Computed values

[PBE0-D3(BJ)] gaseous SiCl4(CO): coordination bond length Si-Cl, central atom to ligand = 2.019 Å, coordination bond length Si-C, central atom to ligand = 3.889 Å, intrinsic atomic orbital partial charge on the central silicon = 1.13 e, net Bader charge on the Si center = 2.96 e
[optB88-vdW//r2SCAN+rVV10] bare W(110), reaction [S]* + HfCp(OMe)3 → OMe* + [S]Hf(C5H5)(OMe)2 (HfCp(OMe)3 = (cyclopentadienyl)trimethoxohafnium) at a full inhibitor layer of butanethiol (bound by BuSH → C4H9* + S* + ½ H2; 2.7 per nm²), 1.48 nm² cell (remark: not checked against measurements): energy of the separated products relative to the separated reactants = 3.81 eV